LiTlTi4(PO4)6 (R-3, rhombohedral); HSE06 hybrid DFT; calculated least direct gap 3.87 eV; calculated band gap with spin-orbit coupling 3.82 eV; density 3.51 g/cm³; energy above competing phases 18 meV/atom
Mn2GaSbO6 (R3, rhombohedral); r2SCANh; calculated least direct gap 2.62 eV; calculated band gap with spin-orbit coupling 2.54 eV; density 5.90 g/cm³; energy above competing phases 4 meV/atom